Simulation summary

| Formula | Space group | Method | Remark | Energy of mixing from Y4CSb2 and Y4CBi2 in the I4/mmm structure [meV/atom] |
|---|---|---|---|---|
| Y$_{8}$C$_{2}$Bi$_{3}$Sb | Amm2 | HSEsol+SOC | doubtful: it includes the strain energy of another functional's geometry | 0.498 |